First-principles data

## CrRh4ZnGa2 (space group P4/mmm)
r2SCAN meta-GGA results
formation enthalpy: -0.6 eV/atom